Relaxed structures from a DFT study of the gas-phase protolysis Al(C2H5)3 + PH3 → Al(C2H5)2(PH2) + C2H6

They can include metastable forms and fragments. Learned potentials proposed many of the starting structures.

A free molecule (1 Al, 4 C, 12 H and 1 P atoms, singlet), relaxed in ωB97X-D3(BJ):
18
pbc="F F F"
Al -0.076 0.028 0.004
C 0.303 0.825 1.75
H 1.001 0.162 2.296
H -0.633 0.781 2.34
C 0.843 2.262 1.72
H 1.808 2.321 1.19
H 0.153 2.943 1.193
H 1 2.677 2.73
C -0.74 -1.803 -0.187
H -0.05 -2.486 0.344
H -1.685 -1.869 0.387
C -0.964 -2.281 -1.629
H -1.379 -3.302 -1.677
H -0.023 -2.285 -2.204
H -1.661 -1.621 -2.172
P 0.097 1.357 -1.891
H 1.326 1.95 -1.504
H 0.68 0.34 -2.691

The reactants' complex (1 Al, 6 C, 18 H and 1 P atoms, singlet), relaxed in ωB97X-D3(BJ):
26
pbc="F F F"
Al 0.19 -0.3 -0.421
C 2.057 -0.451 0.213
H 2.089 -1.024 1.159
H 2.626 -1.067 -0.51
C 2.766 0.9 0.395
H 3.81 0.803 0.742
H 2.25 1.54 1.135
H 2.79 1.475 -0.546
C -0.221 1.005 -1.85
H 0.121 0.589 -2.816
H 0.382 1.921 -1.708
C -1.71 1.369 -1.954
H -2.09 1.823 -1.019
H -1.929 2.09 -2.761
H -2.333 0.478 -2.138
C -1.019 -1.847 -0.18
H -2.067 -1.534 -0.344
H -0.815 -2.583 -0.981
C -0.886 -2.535 1.187
H -1.561 -3.401 1.308
H 0.141 -2.899 1.359
H -1.113 -1.845 2.021
P -0.692 1.093 1.536
H -0.549 2.495 1.494
H -0.174 0.87 2.828
H -2.065 1.035 1.851
